| compound | space group | system | functional | remark | result |
|---|---|---|---|---|---|
| monoclinic HfO2 | P21/c | oxygen vacancy neighboring an interstitial hydrogen atom (V_O–H_i), 4-coordinate O site, mean O–Hf bond length 2.20 Å, spin-only moments 1 μB (charge 0) and 0 μB (charge -1), charge 0 in a higher-lying local minimum | r2SCAN meta-GGA | one charge is never the lowest (negative U); one vibration describes it poorly; the host also self-traps holes; from an extrapolated curve; such barriers missed their lab check, and real ones can be far lower | hole capture barrier from Marcus theory (initial charge state -1) 1.61 eV |
| cubic Y2O3 | Ia-3 | interstitial O, net spin 0 μB at charge 0 and 1 μB at charge -1, in a metastable form at charge 0 | HSE06 hybrid DFT | a lower electronic state was found; one charge is never the lowest (negative U); one vibration describes it poorly; the host also self-traps holes; from an extrapolated curve; such barriers missed their lab check, and real ones can be far lower | hole capture barrier from Marcus theory (initial charge state -1) 0.12 eV |
| 4H-SiC | - | carbon vacancy neighboring an interstitial hydrogen atom (V_C–H_i), C site with quasi-cubic stacking, spin magnetic moments of 1 μB in the +2 charge state and 0 μB in the +1 charge state, with the +2 state in a metastable atomic configuration | HSE06 hybrid DFT | one charge is never the lowest (negative U); such barriers missed their lab check, and real ones can be far lower | Eb (Marcus), electron capture, q = +2 0.83 eV; classical hole-capture energy barrier from the crossing of the configuration-coordinate curves, initial charge +1 0.01 eV; hole capture barrier from Marcus theory (initial charge state +1) 0.01 eV |
| monoclinic Ga2O3 | - | beryllium dopant on a gallium site (BeGa), 4-coordinate Ga site, mean Ga–O bond length 1.84 Å, spin-only moments 2 μB (charge +1) and 1 μB (charge 0) | HISS | the same atoms are lower as another defect; such barriers missed their lab check, and real ones can be far lower | Eb (Marcus), electron capture, q = +1 1.23 eV |
| HfZrO4 | Pc | Fe on Hf's site, net spin 5 μB at charge +1 and 6 μB at charge 0 | r2SCAN meta-GGA | the same atoms are lower as another defect; the spin is unsure; a lower electronic state was found; from an extrapolated curve; such barriers missed their lab check, and real ones can be far lower | Eb (Marcus), electron capture, q = +1 2.17 eV |
| GaP | - | phosphorus vacancy (VP), total magnetic moment 0 μB for q = +3 and 1 μB for q = +2 | HSE06 hybrid DFT | one charge is never the lowest (negative U); other motions may carry the capture; such barriers missed their lab check, and real ones can be far lower | Eb (Marcus), electron capture, q = +3 1.49 eV |
| m-ZrO2 | - | magnesium dopant on a zirconium site (MgZr), total magnetic moment 1 μB for q = -1 and 0 μB for q = -2 | HSE06 hybrid DFT | one charge is never the lowest (negative U); from an extrapolated curve; such barriers missed their lab check, and real ones can be far lower | Eb (Marcus), electron capture, q = -1 1.72 eV |
| InP | - | chromium dopant on an indium site (CrIn), total magnetic moment 3 μB for q = 0 and 4 μB for q = -1 | HISS | such barriers missed their lab check, and real ones can be far lower | Eb (Marcus), electron capture, q = 0 0.78 eV; hole capture barrier from Marcus theory (initial charge state -1) 0.25 eV |
| ZnGaInO4 | P2/m | silicon dopant on a gallium site neighboring an indium vacancy (SiGa–VIn), cations ordered, In site, first shell of 6 O with mean distance 2.19 Å, m_tot = 1 μB at q = -1 and 0 μB at q = -2 | HSE06 hybrid DFT | from an extrapolated curve; such barriers missed their lab check, and real ones can be far lower | Eb (Marcus), electron capture, q = -1 0.09 eV; classical hole-capture energy barrier from the crossing of the configuration-coordinate curves, initial charge -2 0.01 eV; hole capture barrier from Marcus theory (initial charge state -2) 0.00 eV |
| GaAs | - | beryllium dopant on a gallium site neighboring a gallium vacancy (BeGa–VGa), spin state with total moment 0 μB for defect charge 0 and 1 μB for defect charge -1, metastable form of the defect at charge -1 | HISS | the same atoms are lower as another defect; the spin is unsure; may be a broken-symmetry spin state; such barriers missed their lab check, and real ones can be far lower | hole capture barrier from Marcus theory (initial charge state -1) 0.03 eV |
| zinc-blende CdTe | F-43m | Pd on Cd's site, net spin 2 μB at charge 0 and 1 μB at charge -1 | HISS | such barriers missed their lab check, and real ones can be far lower | Eb (Marcus), electron capture, q = 0 0.88 eV; hole capture barrier from Marcus theory (initial charge state -1) 0.33 eV |
| bixbyite In2O3 | Ia-3 | Pd on In's site, on the In site with 6 O neighbours at a mean 2.18 Å, net spin 0 μB at charge +1 and 1 μB at charge 0 | r2SCAN meta-GGA | one charge would lose its carrier to a band; from an extrapolated curve; such barriers missed their lab check, and real ones can be far lower | Eb (Marcus), electron capture, q = +1 0.30 eV |
| sapphire (Al2O3) | - | carbon dopant on an aluminum site (CAl), spin state with total moment 0 μB for defect charge -1 and 1 μB for defect charge -2, metastable form of the defect at charge -1 | HISS | it has rearranged away from the named sites; one charge is never the lowest (negative U); one vibration describes it poorly; such barriers missed their lab check, and real ones can be far lower | hole capture barrier from Marcus theory (initial charge state -2) 1.41 eV |
| anatase (TiO2) | - | titanium vacancy (VTi), total magnetic moment 1 μB for q = -3 and 0 μB for q = -4 | HISS | one charge is never the lowest (negative U); the host also self-traps holes; such barriers missed their lab check, and real ones can be far lower | hole capture barrier from Marcus theory (initial charge state -4) 0.00 eV |
| rhombohedral perovskite AlLaO3 | - | chromium dopant on an aluminum site (CrAl), total magnetic moment 2 μB for q = +1 and 3 μB for q = 0 | DD-r2SCAN | the carrier changes its orbital on the way; such barriers missed their lab check, and real ones can be far lower | hole capture barrier from Marcus theory (initial charge state 0) 0.08 eV |
| Si | - | substitutional antimony neighboring substitutional tellurium (SbSi–TeSi), total magnetic moment 0 μB for q = +3 and 1 μB for q = +2 | HISS | the pair isn't bound at some charges; such barriers missed their lab check, and real ones can be far lower | Eb (Marcus), electron capture, q = +3 0.90 eV; classical hole-capture energy barrier from the crossing of the configuration-coordinate curves, initial charge +2 0.00 eV; hole capture barrier from Marcus theory (initial charge state +2) 0.00 eV |
| cubic BAs | F-43m | interstitial H, net spin 0 μB at charge +1 and 1 μB at charge 0 | r2SCAN meta-GGA | such barriers missed their lab check, and real ones can be far lower | Eb (Marcus), electron capture, q = +1 0.98 eV; classical hole-capture energy barrier from the crossing of the configuration-coordinate curves, initial charge 0 0.08 eV; hole capture barrier from Marcus theory (initial charge state 0) 0.03 eV |
| zinc-blende SiGe | - | gold dopant on a silicon site (AuSi), alloy with ordered site occupancy, spin-only moment 1 μ_B at charge state 0, 0 μ_B at charge state -1 | r2SCAN meta-GGA | the spin is unsure; other motions may carry the capture; such barriers missed their lab check, and real ones can be far lower | hole capture barrier from Marcus theory (initial charge state -1) 0.38 eV |
| MgO | - | cobalt dopant on a magnesium site (CoMg), spin state with total moment 2 μB for defect charge +1 and 3 μB for defect charge 0, metastable form of the defect at charge +1 | HISS | a lower electronic state was found; such barriers missed their lab check, and real ones can be far lower | hole capture barrier from Marcus theory (initial charge state 0) 0.00 eV |
| α-quartz GeO2 | - | boron dopant on a germanium site (BGe), spin state with total moment 2 μB for defect charge +1 and 1 μB for defect charge 0, metastable form of the defect at charge 0 | HISS | the same atoms are lower as another defect; the carrier changes its orbital on the way; a real capture probably passes through an excited state; such barriers missed their lab check, and real ones can be far lower | hole capture barrier from Marcus theory (initial charge state 0) 0.05 eV |
| rutile SnO2 | P42/mnm | zinc dopant on a tin site (ZnSn), total magnetic moment 2 μB for q = 0 and 1 μB for q = -1 | HSE06 hybrid DFT | the same atoms are lower as another defect; the carrier changes its orbital on the way; such barriers missed their lab check, and real ones can be far lower | Eb (Marcus), electron capture, q = 0 0.13 eV; hole capture barrier from Marcus theory (initial charge state -1) 0.00 eV |
| tetragonal TiSrO3 | I4/mcm | copper dopant on a titanium site (CuTi), total magnetic moment 1 μB for q = +2 and 0 μB for q = +1 | r2SCAN meta-GGA | depends on the cell's size; may include a distortion of the host itself; from an extrapolated curve; such barriers missed their lab check, and real ones can be far lower | Eb (Marcus), electron capture, q = +2 0.60 eV; classical hole-capture energy barrier from the crossing of the configuration-coordinate curves, initial charge +1 0.16 eV; hole capture barrier from Marcus theory (initial charge state +1) 0.17 eV |
| low quartz (SiO2) | - | carbon dopant on a silicon site neighboring an interstitial hydrogen atom (C_Si–H_i), spin state with total moment 0 μB for defect charge +1 and 1 μB for defect charge 0, metastable form of the defect at charge +1 | r2SCAN meta-GGA | it has rearranged away from the named sites; one charge is never the lowest (negative U); one vibration describes it poorly; such barriers missed their lab check, and real ones can be far lower | Eb (Marcus), electron capture, q = +1 0.01 eV; classical hole-capture energy barrier from the crossing of the configuration-coordinate curves, initial charge 0 0.37 eV; hole capture barrier from Marcus theory (initial charge state 0) 0.30 eV |
| ZnO | - | tin dopant on a zinc site neighboring an interstitial hydrogen atom (Sn_Zn–H_i), total magnetic moment 1 μB for q = +2 and 0 μB for q = +1 | DD-r2SCAN | one charge is never the lowest (negative U); the pair isn't bound at some charges; such barriers missed their lab check, and real ones can be far lower | Eb (Marcus), electron capture, q = +2 0.33 eV; classical hole-capture energy barrier from the crossing of the configuration-coordinate curves, initial charge +1 0.08 eV; hole capture barrier from Marcus theory (initial charge state +1) 0.06 eV |
| β-Si3N4 | P63/m | boron dopant on a silicon site neighboring a carbon dopant on a silicon site (BSi–CSi), total magnetic moment 0 μB for q = -1 and 1 μB for q = -2 | HSE06 hybrid DFT | the pair isn't bound at some charges; other motions may carry the capture; from an extrapolated curve; such barriers missed their lab check, and real ones can be far lower | hole capture barrier from Marcus theory (initial charge state -2) 0.96 eV |